Computed values

Formula	System	Theory	Remark	Outward translational energy of desorbed HfBr3O (estimated, 11.31 eV recoil) [eV]
amorphous HfO2 surface with 6.7 nm⁻² OH, modified by OH→Br replacement at 6.7 nm⁻²	recoil ejection of HfBr2 from the surface, HfBr2 kicked as a whole normal to and out of the surface, 2 Hf-O and 1 Hf-Br bonds to the surface, Hf lying 2.07 Å below the top atom, 1.19 nm² lateral cell, 0 K	r2SCAN molecular dynamics	not checked against measurements; it probably comes clear as an ion, and the cost of making it neutral is counted; may be off, as the trajectory didn't conserve energy well; a learned potential made the glass	0.04